Simulation summary

α-quartz SiO2(0001) with 9.7 geminal silanols per nm², recoil ejection of Si(OH)2 from the surface, kick along the outward normal to the group Si(OH)2 as a whole, which has 2 Si-O bonds to the surface and whose Si lies 1.00 Å below the highest atom, 1.44 nm² cell at 0 K, one trajectory after a recoil of 17.04 eV; r2SCAN molecular dynamics (remark: may be off, as the trajectory didn't conserve energy well); force on Si(OH)2 at 7.45 fs (positive back toward the surface) 8.29 eV/Å; force on Si(OH)2 at 16.48 fs (positive back toward the surface) 9.38 eV/Å; force on Si(OH)2 at 26.6 fs (positive back toward the surface) 8.92 eV/Å; force on Si(OH)2 at 42.45 fs (positive back toward the surface) 4.21 eV/Å; force on Si(OH)2 at 72.28 fs (positive back toward the surface) 1.07 eV/Å; force on Si(OH)2 at 119.58 fs (positive back toward the surface) 2.04 eV/Å
oxygen interstitial at the coincident-site interface joining the tetragonal polymorph of WSi2(110) to the Ti-terminated TiN(111) face, one solute atom per 0.71 nm², matched at 4:9 surface cells, rotated by 0.2°, TiN strained by 1.2% and 0.4%; r2SCAN (remark: this method missed its lab check; an idealized interface, with no sites tried inside the TiN; the conductor would break within itself first); free-surface minus interface segregation energy per solute atom (Rice-Wang, negative = embrittling), with the solute on the WSi2 fracture surface -0.85 eV; areal change in work of separation caused by the solute (negative if embrittling), solute on the WSi2 fracture surface -0.19 J/m²
Pca2_1 HfO2 (100) slab in vacuum (8 cation layers), polar axis c, with 2 H2O taken up on each face per 25 Å² cell; one-shot HSE06 on r2SCAN+rVV10 orbitals and geometries (remark: this method missed its lab check; sensitive to the arrangement of H; the k-mesh can miss a band edge); average bulk-referenced IP of the two surfaces 7.00 eV
adlayer of iPr-dad on Co/Si-terminated CoSi(100), 1.56 nm² cell, iPr-dad: 1,4-diisopropyl-1,4-diazabutadiene; r2SCAN+rVV10//rev-vdW-DF2 (remark: not checked against measurements; the energy of spin polarization is rev-vdW-DF2's; the slab's lower magnetic state isn't used); mean adsorption energy per adsorbate at 0.6 per nm² (negative values mean binding) -3.16 eV; mean adsorption energy per adsorbate at 2.6 per nm² (negative values mean binding) -1.94 eV
near-interface O vacancy in the nitrided SiO2/4H-SiC system on the polar (0001) and (000-1) faces, 5.4 Å into the amorphous SiO2 from interface 2, the C face, (000-1), of 4H-SiC against nitrided SiO2, at a site bonded to 2 Si; r2SCAN (remark: one site in one model; a lower state of another sort isn't counted; not converged with the cell's size; the same calculation in HSE06 missed its lab check); effective correlation energy U (negative for negative-U behavior), charge state +1 -0.50 eV
a shorted capacitor of polar (Pca21) Hf0.5Zr0.5O2 (001) between O-ended RuO2(100) electrodes, 8 cation planes thick, ordered alloy, rutile RuO2 strained to fit the film, abrupt single-domain model, polarization counted from cubic fluorite; TASK on r2SCAN+rVV10 geometries (remark: not checked against measurements; sensitive to spin; the film became distorted at an interface); out-of-plane E-field in the film (negative if depolarizing) -9.9 MV/cm
amorphous hydrogenated silicon with 10 at.% hydrogen content (simulated as H12Si108), reaction Si-H + HF → Si-F + H2 of one molecule with one Si-H bond, at one 1.5 Å bond picked as typical, with the attacked Si bonded to H at 1.50, Si at 2.30, Si at 2.30 and Si at 2.36 Å, and the leaving H to 1 Si; rev-vdW-DF2 on r2SCAN+rVV10 geometries (remark: barely checked against measurements; a learned potential made the glass; probably about 0.2 eV too low, to judge by coupled cluster on molecules); energy barrier relative to the most stable pre-reaction complex at the bond 1.51 eV
Si(CH3)2(OCH(CH2N(CH3)2)(CH3)) adsorbed on Cu(111); optB88-vdW//rev-vdW-DF2 (remark: the same calculation in rev-vdW-DF2 missed its lab check); formation energy referenced to gas-phase CH4, NH3, H2O, SiH4 and H2 2.82 eV
Σ5 (210)[001] symmetric tilt grain boundary in CsCl-type NiAl; PBEsol + Landauer transport (remark: the same calculation in r2SCAN missed its lab check on pure metals' clean boundaries); resistance–area product (RA) 0.782 fΩ m²; mean probability of electron backscattering at the interface 44.4 %; Landauer conductance per unit area 0.5679 ×10¹⁵ S/m²
CH3OH adsorbed on W(110); optB88-vdW//rev-vdW-DF2 (remark: the same calculation in rev-vdW-DF2 missed its lab check on binding energies); harmonic free energy of adsorption at 10 Pa and 200 °C 0.27 eV; harmonic free energy of adsorption at 10 Pa and 300 °C 0.50 eV; harmonic free energy of adsorption at 10 Pa and 400 °C 0.73 eV
Nd-doped monoclinic Hf0.5Zr0.5O2 (P21/c) with Nd on 12.5% of cation sites and charge-compensating vacancies on 3.12% of O sites, stress-free, one quasi-random Hf14Zr14Nd4O62 cell; r2SCAN (remark: not checked against measurements); energy referenced to the polar Pca21 structure -21.6 meV per formula unit
orthorhombic Sc3RhC4 in Immm, No. 71, r2SCAN structure, axes a < b < c; PBEsol (remark: the lattice has imaginary phonons at 295 K in one or more functionals); ballistic conductance per unit area across the (001) plane 0.135 ×10¹⁵ S/m²; ballistic conductance per unit area across the (100) plane 0.523 ×10¹⁵ S/m²; ballistic conductance per unit area across the (010) plane 0.563 ×10¹⁵ S/m²; ballistic conductance per unit area across the (110) plane 0.525 ×10¹⁵ S/m²; ballistic conductance per unit area across the (101) plane 0.507 ×10¹⁵ S/m²; ballistic conductance per unit area across the (011) plane 0.536 ×10¹⁵ S/m²
gaseous RhCp(NH3)⁻, doublet, rearranged, anion of: ammine(cyclopentadienyl)rhodium; ωB97M-V//ωB97X-D3(BJ) (remark: the ion is at best metastable); quartet–doublet electronic energy gap (E_Q − E_D) 0.25 eV
Cl impurity at the Sigma 11 (113) symmetric tilt boundary about [1-10] in fcc Rh, one solute atom per 0.84 nm²; RPBE (remark: the same calculation in r2SCAN missed its lab check); impurity segregation energy from substitutional solution in bulk rhodium, energetically most favourable site (negative if bound) -0.74 eV
amorphous oxide of In and Zn in the atomic ratio 1:2, O atom (bonded to 1 In and 2 Zn; 3.74 Å from the defect) at interstitial H (charge -1; as a hydroxyl; nearest metals Zn at 2.5 Å, Zn at 2.5 Å, In at 2.5 Å, Zn at 2.6 Å and Zn at 2.8 Å); r2SCAN (remark: not checked against measurements; a learned potential made the glass; metals trap two of the electrons, and in HSE06 such forms are almost never as stable as charge +1; without the cell's charged background, about 0.2 eV higher per unit of positive charge; with the core hole its sign may differ); initial-state O 1s binding energy relative to the average for oxygen in the defect-free film -0.52 eV; O 1s BE shift (initial state only, same atom, defective minus pristine) -0.14 eV
reaction AlCl* → Al* + Cl* on Al-terminated θ-CuAl2(001); rev-vdW-DF2; Al-Cl bond length in the transition state (breaking bond) 3.68 Å; transition-state imaginary-mode wavenumber with immobile slab atoms, sign dropped 37 1/cm; net Bader charge of the adsorbate at the transition state -0.71 e; ZPVE correction to the forward barrier height 0.00 eV
c-Si, nitrogen interstitial, charge +1, C2v symmetry, local vibrational mode: the highest of 2, mainly a stretch of Si-N; PBEsol at r2SCAN's lattice; harmonic wavenumber for a supercell of 64 lattice sites with single-k-point sampling 844 1/cm
an isolated pair of neutral V and Br atoms, lowest electronic state found, head-on collision, by centre-of-mass energy; scalar-relativistic LDA (remark: not checked against measurements); minimum approach distance at an energy of 1 eV 1.695 Å; minimum approach distance at an energy of 3 eV 1.633 Å; minimum approach distance at an energy of 10 eV 1.489 Å; minimum approach distance at an energy of 30 eV 1.289 Å; minimum approach distance at an energy of 100 eV 1.028 Å; minimum approach distance at an energy of 300 eV 0.792 Å
B1 MgO, potassium interstitial; r2SCAN with HSE06 band edges (remark: a lower state may be missing); highest stable defect charge state 1 e; q_min (lowest stable charge state) 0.00 e
fluorinated bixbyite In2O3(111), with 3.4 bridging F per nm², surface In atom (bonded to 5 O; 1.5 Å below the surface's top heavy atom; one of 6 alike); HSE06 ΔSCF on r2SCAN+rVV10 geometries (remark: its lab check passed, but had no case like this); ΔE_B(In 3d5/2) relative to the substrate line 0.50 eV
am-InGaZnO4, Zn atom (neighbours O at 1.90, 1.96, 2.02 and 2.14 Å; nearest metal In at 2.82 Å; 1.96 Å from the defect) at an O vacancy (charge +2; the missing O was bonded to 1 In and 3 Zn; nearest metals Zn at 2.0 Å, In at 2.2 Å, Zn at 2.4 Å, Zn at 2.7 Å and Zn at 3.3 Å); HSE06 on r2SCAN geometries (remark: such values missed their lab check; a learned potential made the glass; includes a lasting rearrangement of the glass); ⁶⁷Zn NMR quadrupolar coupling parameter C_Q -23.3 MHz; asymmetry parameter of the nuclear quadrupole interaction 0.77
gas-phase reaction Cu(acac)(PF3) → Cu(acac) + PF3, acac: acetylacetonato; CCSD(T)//PBE0-D3(BJ); bond strength as the dissociation enthalpy at T = 298 K 137.4 kJ mol⁻¹
amorphous oxide with a metal composition of In:Ga:Zn = 1:1:4, Zn atom (bonded to 4 O at 1.94 to 2.12 Å), defect-free, quenched sample 3; r2SCAN with semicore states (remark: such values missed their lab check; a learned potential made the glass); ⁶⁷Zn NMR quadrupolar coupling parameter C_Q -18.2 MHz
O_i defect in amorphous In-Ga-Zn oxide, cation ratio In:Ga:Zn = 4:2:3, at a site where it rests at charge 0 as a peroxide ion, with O bonded to Ga at 1.96 Å, In at 2.19 Å, and O bonded to In at 2.09 Å, Zn at 2.19 Å, In at 2.64 Å, Fermi level at the conduction band minimum, against ½O2; DD-PBE0 (remark: a learned potential made the glass; not checked against measurements, and a related check on crystals missed; one site in one model; includes a lasting rearrangement of the glass); E_f (q = -2) -1.58 eV
short-circuited Pt/BaTiO3/Pt heterostructure (tetragonal P4mm film, all layers (001)-oriented), 9 cation planes thick, ending in TiO2, fcc Pt strained to fit the film, abrupt single-domain model, polarity named as it started; RPBE on r2SCAN+rVV10 geometries (remark: not checked against measurements; the film is so thin that its interfaces distort its middle; the film lost most of its polarization as it relaxed; carriers spilled into the film in r2SCAN+rVV10, so barriers and fields reflect a pinned band edge, not the interface); out-of-plane E-field in the film (negative if depolarizing) -0.3 MV/cm
TiO2 in its rutile form, (100) film strained 25% of the way to the lattice of RuO2, space group Pnn2, the ideal rutile cell's axes; PBEsol (remark: the same calculation in r2SCAN+rVV10 missed its lab check; functionals disagree on whether it's polar; the cell is polar, so this may be a frozen ferroelectric's response; r2SCAN+rVV10 missed a lab check of how strain shifts anatase's soft mode; undoped rutile TiO2 comes out much too soft); frequency of the soft mode polarized along a 102 1/cm; frequency of the soft mode polarized along b 106 1/cm; soft TO mode frequency for E ∥ c 100 1/cm; Δε_soft/ε_ion along a 0.99; soft-mode fraction of the ionic dielectric constant along b 0.99; soft-mode dielectric strength normalised to the sum over all polar phonons (E ∥ c) 1
reaction AlCpCl* → AlCl* + (Cp)* on Al/Sc-terminated Al3Sc(111); harmonic transition-state theory on RPBE//rev-vdW-DF2; log10 of the forward rate constant in s⁻¹ at 200 °C 8.8; log10 of the forward rate constant in s⁻¹ at 300 °C 9.4; log10 of the forward rate constant in s⁻¹ at 400 °C 9.8; log10 of the reverse rate coefficient in s⁻¹ per surface site at 300 °C, for unit coverages of the reacting species 3.6
aqueous reaction H2O + Al(OH)2(OAl(OH)2(H2O))(H2O) → Al(OH)3(H2O) + Al(OH)3(H2O), undissociated molecules at 1 mol/L in pure water, no explicit solvent; PBE0-D3(BJ)/SMD//B3LYP-D4 (remark: checked against only a few measurements); ΔG of reaction (25 °C) 43.2 kJ mol⁻¹
tailed-C7 adsorbed on Ir(111), tailed-C7: a ring of six bare carbon atoms with a seventh on it; RPBE//rev-vdW-DF2 (remark: the same calculation in rev-vdW-DF2 missed its lab check); ΔE_form (ref. CH4(g) and H2(g)) 15.56 eV
B2* → 2 B* on the Si-terminated (10-12) surface of TaSi2; r2SCAN+rVV10//rev-vdW-DF2 (remark: not checked against measurements); ΔE_rxn (species adsorbed separately) -0.31 eV
the aqueous cleavage of the Si-O bond of Si(CH2Cl)(OH)2-OSiH3 (a cluster model of a low-k film or a silane's monolayer) by H3PO4, 3 further explicit waters, etchant at 1 mol/L, associative path; ωB97M-V/SMD//B3LYP-D4 (remark: this method missed its lab check); reactant complex (RC) electronic energy relative to infinitely separated reactants -49.8 kJ mol⁻¹; electronic energy of TS1 (Si–O bond formation) relative to the isolated reactants -18.9 kJ mol⁻¹; relative electronic energy of the adduct intermediate (separated reactants set to zero) -21.3 kJ mol⁻¹; electronic energy of the second transition state (Si–O bond breaking with hydrogen transfer) with respect to the isolated reactants 12.9 kJ mol⁻¹; E_el(product complex) − E_el(separated reactants) -38.4 kJ mol⁻¹
gaseous SnClBr2, name: dibromochlorotin; ωB97M-V//ωB97X-D3(BJ); ΔE for cation relaxation from the neutral equilibrium structure -0.92 eV; energy change on structural relaxation of the anion after vertical electron attachment -0.73 eV